At the SG4 level, tetragonal AgAuGa2Se4 [I-4] (uniaxial [100] strain of +2.25%) shows a volume of 24.2 Å³/atom.
According to HSE06+D3, C6FI2N3O6 [C2] (at 2 GPa) has a calculated smallest direct gap of 2.852 eV.
According to r2SCAN+D3(BJ), Ti4SeS3Te4 [Cm] (on the lattice of Hf4SeS3Te4) has a mean distance to the nearest neighbour of 2.526 Å and a mean distance from the Ti site to its 6 nearest neighbours of 2.665 Å.
According to HSE06, MgAl2O4 spinel [Fd-3m] (uniaxial [111] strain of +1.5%) has a reflectance at 589 nm of 5.832 %, a refractive index at 589 nm of 1.637, an extinction coefficient at 589 nm of 0.000, a refractive index at 193 nm of 1.797 and an extinction coefficient at 193 nm of 0.000. As measured, unstrained MgAl2O4 (spinel, Fd-3m) has a refractive index of 1.719 (at 589 nm, natural mineral).
At the r2SCAN+SOC level, orthorhombic Fe4Pt3Pd [Pmmm] shows a density of states within about 0.2 eV of the Fermi level of 0.622 states/eV per atom, a largest spin moment on one atom of 3.243 μB and a largest orbital moment on one atom, in size of 0.074 μB.
According to r2SCAN, orthorhombic ordered Ir2Si0.5Ge0.5 [Pmn21] (cell parameters taken from Co4SiGe) has a calculated band gap of 0.00 eV.
At the r2SCAN+D3(BJ) level, C10H12As2 [P-1] shows a formation energy of 0.01 eV/atom.
At the PBEsol level, tetragonal Ti8Pt [I4/mmm] (cell parameters taken from Hf8Pt) shows a density of states within about 0.2 eV of the Fermi level of 2.219 states/eV per atom.
According to LDA, TaOsAgO6 [P312] (+2% biaxial strain in the (0001) plane, other dimensions held) has a net magnetic moment of 0.07 μB/atom.
At the r2SCAN+D3(BJ)-ATM level, SrVAlS4 [P4/nbm] shows a largest spin moment on one atom of 1.769 μB.
According to EAM (force field), tetragonal Cu5Al4 [I4/mmm] has a volume of 12.6 Å³/atom.
According to TPSS, monoclinic BeCuGaTe3 [Cc] has a mean electron effective mass of 0.26 m_e.